Q: What does rev-vdW-DF2 give for the reaction Si₃H₈* + F* → SiH₃SiH₂SiH₂* + HF* on Si-terminated tetragonal WSi₂(112) (remark: not checked against measurements)?
A: The energy change of the surface reaction, each species adsorbed on its own is 0.82 eV.

Task: estimate the LAK + Landauer transport result for Si-decorated Σ5 (210)[001] symmetric tilt GB in face-centred cubic Rh (substituting for Rh, 3.1 solute atoms per nm²) (remark: the same calculation in r2SCAN missed its lab check on pure metals' clean boundaries; the solute changed the boundary's structure; may not be converged).
Answer: RA_doped − RA_clean 0.226 fΩ m², AR 0.528 fΩ m², mean electron reflection probability 55.6 % and G/A (Landauer) 1.053 ×10¹⁵ S/m²

Task: estimate the RPBE result for in-plane C diffusion at the Rh(111)/TiN(111) coincidence interface (Ti-terminated TiN) (matched at 16:13 surface cells, rotated by 13.9°, TiN strained by -0.4% and -0.4%) (remark: the same calculation in r2SCAN missed its lab check; an idealized interface; metastable, as the host can rebuild around the defect).
Answer: diffusion activation energy along [1̄01], including any defect formation 1.98 eV, diffusion activation energy along [12̄1], including any defect formation 1.98 eV, activation energy difference relative to bulk diffusion, along the easiest direction 0.44 eV and ΔQ + E_seg for the direction of lowest activation energy, with ΔQ = Qgb − Q_bulk -0.27 eV

Task: estimate the LAK on r²SCAN geometries result for a Zn atom (neighbours O at 1.87, 1.94, 1.96 and 2.37 Å; nearest metal Zn at 2.79 Å; 2.82 Å from the defect) at interstitial H (charge +1; as a hydroxyl; nearest metals Zn at 2.4 Å, Zn at 2.4 Å, In at 2.6 Å, Zn at 2.8 Å and Zn at 2.9 Å) in non-crystalline In–Ga–Zn oxide with [In]:[Ga]:[Zn] = 3:1:1 (remark: such values missed their lab check; a learned potential made the glass).
Answer: ⁶⁷Zn NQCC (C_Q) 42.9 MHz and quadrupolar asymmetry 0.36

Task: estimate the HSE06 on r²SCAN geometries result for an H atom (neighbours In at 1.72 Å (which has 4 O); nearest O at 2.46 and 2.97 Å) at interstitial H (charge -1; as H on metal; nearest metals In at 1.7 Å, Zn at 2.7 Å, In at 2.7 Å, Zn at 3.9 Å and Ga at 3.9 Å) in reduced-density amorphous InGaZnO₄ (ρ = 5.53 g cm⁻³) (remark: such values missed their lab check, which had only other elements; a learned potential made the glass; usually not the lowest form at this charge; includes a lasting rearrangement of the glass).
Answer: ²H quadrupole coupling constant C_Q 0.056 MHz and quadrupolar asymmetry 0.05

Task: estimate the r²SCAN+rVV10 result for HfCl4 adsorbed on a full inhibitor layer of ethanol (bound by EtOH + OH* → C2H5O* + H2O; 5.9 per nm²), less one molecule per cell, on amorphous HfO2 with 6.7 OH per nm² (1.19 nm² cell) (remark: not checked against measurements; it binds more strongly between the inhibitors; one patch of a glass that a learned potential made).
Answer: non-dissociative adsorption energy (negative if bound) -0.58 eV

Q: What does r²SCAN on HSE06 geometries give for interstitial C in zinc-blende SiGe in F-43m (an ordered alloy, charge +1, spin 1/2, about C2v symmetry, nucleus: Ge with 1 C at 1.88 Å and 2 Si at 2.33 Å, 1.88 Å from the atom with the most spin) (remark: sensitive to the k-mesh; rough, as it's sensitive to the k-mesh; the isotropic part lacks core polarization)?
A: The ⁷³Ge isotropic HF parameter a is 9.24 MHz and the anisotropic ⁷³Ge hyperfine coupling constant b (A∥ = a + 2b) is 0.42 MHz.

Q: What does r²SCAN-D4//ωB97X-D3(BJ) give for the gas-phase abstraction Al(CH3)2Cl + H → Al(CH2)(CH3)Cl + H2?
A: The enthalpy of reaction at 298 K is -31.8 kJ mol⁻¹.

Task: estimate the PBEsol ΔSCF on HSE06 geometries result for an O atom (bonded to 3 Al at 1.82 to 1.95 Å; 5.2 Å from the defect's centre; 3.3 Å into the amorphous Al2O3 from the interface at the Ga face (0001) of Al0.25Ga0.75N) at an O vacancy (charge +2; 4.8 Å into the amorphous Al2O3 from the interface at the Ga face (0001) of Al0.25Ga0.75N) in a stack of Al₀.₂₅Ga₀.₇₅N(0001)–Al₂O₃ interface structure (remark: atoms' shifts narrowly missed their lab check; one small model of the interface; the glass has partly ordered; includes a wider rearrangement of the stack).
Answer: ΔEB(O 1s) referenced to the average line position inside the a-Al₂O₃ layer without the defect 0.86 eV, O 1s core-level shift in the initial-state approximation, relative to the average for atoms inside the amorphous Al₂O₃ in the absence of the defect 1.03 eV and final-state relaxation component of the oxygen 1s photoemission shift from the average line inside the amorphous Al₂O₃ before the defect is introduced -0.17 eV

Q: What does r²SCAN+rVV10//rev-vdW-DF2 give for Co(tmeda)Cl2 adsorbed on Co/Si-terminated CoSi(100) (tmeda: tetramethylethylenediamine) (remark: the same calculation in rev-vdW-DF2 missed its lab check; the energy of spin polarization is rev-vdW-DF2's; the slab's lower magnetic state isn't used)?
A: The chemisorption or physisorption energy (negative if bound) is -3.18 eV and the ΔE_form, energy zero set by solid Co and CH₄, NH₃, HCl and H₂ gases is 1.82 eV.

Q: What does ωB97M-V//ωB97X-D3(BJ) give for the gas-phase dissociative ionization e⁻ + Mo(NtBu)2Cl → Mo(NtBu)2 + Cl⁺ + 2 e⁻ (remark: not checked against measurements; a ground state's spin is unsure)?
A: The thermochemical reaction threshold ΔE(0 K) is 17.75 eV.

Task: estimate the HSE06 result for the vacancy–vacancy complex (V_O–V_O) in rutile germanium dioxide (in its lowest form at each charge) (remark: the supercell may bias an open shell's anisotropy; not checked against measurements).
Answer: gradient of formation energy against tensile biaxial strain, (001) plane, charge +1, p-type limit (EF at VBM) -250 meV/% and strain derivative of the defect formation energy under uniaxial tension along [100], charge state +1, Fermi level at the VBM -69 meV/%

Task: estimate the binary-encounter-Bethe (BEB) theory on Hartree-Fock orbitals with an ωB97M-V threshold result for gaseous SbO (name: antimony monoxide) (remark: not checked against measurements).
Answer: maximum total ionisation cross section by electron impact 5.63 Å² and electron kinetic energy at the ionisation cross-section peak (E_peak) 63 eV

Q: What does PBEsol on HSE06 geometries give for the gold–fluorine complex (Au_Si–Fᵢ) in diamond cubic silicon in Fd3̄m (charge -1, spin 1/2, about Cs symmetry, nucleus: Si with 3 Si at 2.31 to 2.33 Å and 1 Au at 2.34 Å, 4.03 Å from the atom with the most spin, mean of 2 alike) (remark: a mean over unlike nuclei or directions; sensitive to the k-mesh; the isotropic part lacks core polarization)?
A: The isotropic part of the ²⁹Si hyperfine tensor is -4.39 MHz and the b(²⁹Si) (A∥ = a + 2b) is -4.55 MHz.

Task: estimate the transition-state theory on r²SCAN+rVV10 result for aniline adsorbed on bare RuO2(110) (1.18 nm² cell, gas at 10 Pa) (remark: r2SCAN+rVV10's magnetism here may be an artefact).
Answer: log10 of the equilibrium fractional coverage by the intact molecule at 250 °C, ignoring reactions 0.0

Q: What does PBEsol give for C at the coincidence interface of Cu(111) with C-terminated 3C-SiC(-1-1-1) (one solute atom per 0.72 nm², matched at 13:9 surface cells, rotated by 13.9°, SiC strained by -1.4% and -1.4%) (remark: the same calculation in r2SCAN missed its lab check; an idealized interface, with no sites tried inside the SiC)?
A: The solute-induced change in the work of separation per solute atom in the Rice-Wang model, solute on the Cu side after fracture (negative = embrittling) is -0.14 eV.

Task: estimate the transition-state theory on rev-vdW-DF2//r²SCAN+rVV10 result for tricarbonyl(1,3-cyclohexadiene)ruthenium adsorbed on a full inhibitor layer of butylphosphonic acid (bound by BuPO3H2 → PC4H10O3* + ½ H2; 5.7 per nm²) on clean Ru(0001) (1.57 nm² cell, gas at 10 Pa) (remark: not checked against measurements; the reference layer relaxed to a lower form; with estimated vibrations).
Answer: log10 of the equilibrium fractional coverage by the intact molecule at 250 °C, ignoring reactions -10.0

Q: What does r²SCAN on HSE06 geometries give for interstitial Fe in 4H-SiC in P63mc (4H polytype, charge 0, spin 1, about C3v symmetry, nucleus: Fe with 4 C at 1.83 to 2.05 Å and 6 Si at 2.21 to 2.33 Å, part of the defect and with the most spin)?
A: The spin density integrated over the atom's Voronoi cell is 1.504 electrons.

Task: estimate the PBEsol on r²SCAN geometries result for the mean line of the regular Al atoms 3 to 5.5 Å from the metal in the amorphous Al2O3 in a stack of amorphous Al2O3 between TiN(001) electrodes with 5.2 more O per nm² (remark: one small model of the interface; the stack has a lower, rebuilt form; the frozen core made Al's shifts 12% off in test molecules).
Answer: site-to-site standard deviation of the initial-state Al 2p binding energy shift 0.33 eV

Q: What does r²SCAN+rVV10 give for one calcium atom on an unsupported, defect-free monolayer of 1H-MoS₂ (at the transition state for passing through)?
A: The energy required to deform the sheet is 7.93 eV.

Q: What does r²SCAN give for Al diffusion along the coincidence interface of Cu(111) with N-terminated WC-type TaN(0001) (matched at 4:3 surface cells, rotated by 30°, TaN strained by -0.6% and -0.6%) (remark: this method missed its lab check; an idealized interface)?
A: The migration energy of the substitutional aluminum–copper vacancy complex along [1̄01] is 0.82 eV and the migration energy of the substitutional aluminum–copper vacancy complex along [12̄1] is 0.82 eV.

Q: What does transition-state theory on optB88-vdW//r²SCAN+rVV10 give for the reaction Mo(PhEt)2 → C16H19Mo* + H* (by C-H scission, on the surface's metal atoms; Mo(PhEt)2 = bis(ethylbenzene)molybdenum) at a full inhibitor layer of butanal (bound by butanal → C4H7O* + ½ H2; 5.6 per nm²), less one molecule per cell, on clean TiN (100) facet (1.78 nm² cell, gas at 10 Pa) (remark: not checked against measurements; from a constrained structure, not a true saddle; the final products' energy is unknown; with estimated vibrations)?
A: The base-10 logarithm of the per-site net rate in s⁻¹ at 150 °C, assuming no competing reactions is -17.1, the base-10 logarithm of the per-site net rate in s⁻¹ at 250 °C, assuming no competing reactions is -14.2 and the base-10 logarithm of the per-site net rate in s⁻¹ at 350 °C, assuming no competing reactions is -12.2.

Q: What does LAK on r²SCAN geometries give for Si (Fd-3m) with N on 3.12% of the Si sites (1.5×10²¹ cm⁻³) (periodic array of neutral dopants, at the undoped r2SCAN lattice, site symmetry 3m, no spin-orbit coupling) (remark: not checked against measurements; another form is close in energy, and other methods may prefer it)?
A: The theoretical average majority-spin in-gap impurity band energy relative to the VBM is 0.17 eV, the theoretical lower edge of the majority-spin in-gap impurity band relative to the VBM is 0.00 eV, the theoretical majority-spin in-gap impurity band maximum above the valence band edge is 0.30 eV, the fractional occupation of the majority-spin impurity band in the band gap is 100 %, the percentage nitrogen character of the dopant-induced in-gap band in the majority spin channel is 14 % and the combined contribution of the sites adjacent to the N dopant to the spin-majority defect band in the gap is 39 %.

Q: What does PBEsol give for wurtzite Al0.75Sc0.25N with Ga on 33.3% of the cation sites (stress-free, one quasi-random Al20Ga16Sc12N48 cell, single domain) (remark: the same calculation in r2SCAN+rVV10 missed its lab check)?
A: The d33 is 12.4 pm/V, the d31 is -4.8 pm/V, the d15 is -3.3 pm/V and the effective thin-film piezoelectric constant d33,f, clamped in plane, along c is 7.57 pm/V.